F-terminated m-HfO2(-111) (18.3 F nm⁻²), ligand transfer F* + Ga(NMe2)3 → NMe2* + GaF(NMe2)2, which hands NMe2 to a top Hf atom (originally bonded to 5 F and 3 O), simulation cell with a 1.31 nm² cross-section parallel to the surface; r2SCAN+rVV10 (remark: the starting site has a lower form; the surface is metastable, as it has a lower form); Bader charge on the reacting Hf atom in the transition state 2.74 e; Bader charge on the reacting F atom in the transition state -0.75 e; Bader charge on the reacting Ga atom in the transition state 1.70 e; Bader charge on the reacting N atom in the transition state -1.25 e